crystal	space group	system	method	remark	result
IrAl	Pm3̄m	Ru substituting for Al	r2SCAN	-	relaxation volume in a 216-site supercell 2.8 Å³; nearest defect atom–Ir distance 2.65 Å; Bader charge of the Ru defect atom -0.01 e
Si2CN4	Aea2	B on Si's site	r²SCAN with HSE06 band edges + a polaron self-interaction correction	this method missed its lab check on levels	zero-phonon energy for electron capture at a centre of charge 0 4.00 eV; relaxation energy E_rel (electron capture, initial charge 0) 0.80 eV; average phonon energy ⟨ħω⟩ for electron trapping at a defect of charge 0 102 meV; HR factor S, lower limit (e⁻ capture, charge state 0) 7.8; configuration-coordinate crossing-point barrier for electron capture by the 0 charge state 3.18 eV; luminescence band width at 300 K for capture of an electron by the defect with charge 0 0.69 eV